First-principles data

[BEEF-vdW] Sr4Au3Sb (I4/mmm, tetragonal): formation energy = -0.9 eV/atom
[r2SCAN meta-GGA] Y4C3 (I-43d, cubic), under an applied pressure of 1.5 GPa: electron effective mass = 0.21 m_e
[DFT-LDA] AlGa2N3 (P-3m1, trigonal): formation energy = -0.5 eV/atom
[r2SCAN meta-GGA] Sc5RhZn4 (P4/mmm): density of states within about 0.2 eV of the Fermi level = 0.716 states/eV per atom
[HSE06+D3] In7GaSe5S3 (P3m1, trigonal), under an applied pressure of 4.5 GPa: calculated band gap = 1.4 eV
[PET-OMat-S (machine-learned potential)] ordered Sr0.25Ca0.75Au (P3m1, trigonal) (remark: without LO-TO splitting): highest zone-center phonon = 205 cm-1
[rVV10] CdNi5 (Cmmm): density of states within about 0.2 eV of the Fermi level = 1.451 states/eV per atom, spin polarisation near the Fermi level = -67.93 %, largest spin moment on one atom = 0.509 μB, magnetocrystalline anisotropy (positive for an easy axis) = -0.007 meV/atom, magnetocrystalline anisotropy per volume (positive for an easy axis) = -0.093 MJ/m³, orbital moment of the most magnetic element = 0.044 μB
[HISS] silicon monotelluride (C2, monoclinic), under uniaxial strain of -0.5% in the [100] direction: calculated smallest direct gap = 1.360 eV
[HSE06 hybrid DFT] Rb2CaMgSb2 (P-4m2, tetragonal), at the lattice parameters of Rb2CaMgBi2: mean distance to the nearest neighbour = 3.374 Å, mean distance from the Sb site to its 4 nearest neighbours = 3.092 Å
[DFT-LDA] ScTiCu4Ga2 (P4/mmm, tetragonal): formation energy = -0.1 eV/atom
[PET-OMat-S (machine-learned potential)] Y2Mn3NiSi4 (P-4m2, tetragonal) (remark: without LO-TO splitting): highest zone-center phonon = 410 cm-1
[vdW-DF2] Zr2TaS5Te (Cm, monoclinic) (remark: doubtful): density of states within about 0.2 eV of the Fermi level = 0.434 states/eV per atom
[DD-r2SCANH] Ba4YBiO8 (Cmmm, orthorhombic): calculated band gap = 4.2 eV
[r2SCAN meta-GGA] CaCdCu4O6 (Pmm2, orthorhombic): volume = 12 Å³/atom
[PET-OMat-S (machine-learned potential)] Mn2Fe3Co2 (Cm, monoclinic) (remark: without LO-TO splitting): highest zone-center phonon = 301 cm-1
[DFT (PBEsol)] Fe2Co (P-3m1, trigonal), biaxially strained by -1.2% in the (0001) plane: density of states within about 0.2 eV of the Fermi level = 0.743 states/eV per atom, mean Fermi velocity = 3.767 10⁵ m/s, spin polarisation near the Fermi level = -39.32 %, largest spin moment on one atom = 2.478 μB, magnetocrystalline anisotropy (positive for an easy axis) = 0.089 meV/atom, magnetocrystalline anisotropy per volume (positive for an easy axis) = 1.315 MJ/m³
[DFT (PBEsol)] MnFe5CoGe (P2/m, monoclinic), biaxially strained by +2% in the (100) plane: volume = 11 Å³/atom
[HSE06 hybrid DFT] La2STeH2 (P-3m1, trigonal), under uniaxial strain of +1% in the [1-100] direction: volume = 20 Å³/atom
[DFT (PBEsol)] Cd3PCl3 (Pm, monoclinic) (remark: doubtful): mean electronic relative permittivity = 4.398, long-wavelength refractive index (mean over directions) = 2.097
[r2SCAN meta-GGA] Zr2Ti4GeAs2 (Amm2), at 1.5 GPa: volume = 18 Å³/atom
[r2SCAN meta-GGA] LuYTl6 (P4/mmm, tetragonal): volume = 26 Å³/atom
[PET-OMAD-S (machine-learned potential)] silver indium sulfide (Ama2, orthorhombic): formation energy = -0.4 eV/atom
[r2SCAN meta-GGA] TaMnPt6 (P4/mmm): lowest optical phonon at the zone centre (negative if imaginary) = 86.15 cm⁻¹
[rSCAN] CrB-type niobium monoboride, biaxially strained by +1.5% in the (001) plane: density of states within about 0.2 eV of the Fermi level = 0.246 states/eV per atom, mean Fermi velocity = 5.869 10⁵ m/s, energy relative to the unstrained cell = 8.753 meV/atom, mean in-plane stress, positive in tension = 8.114 GPa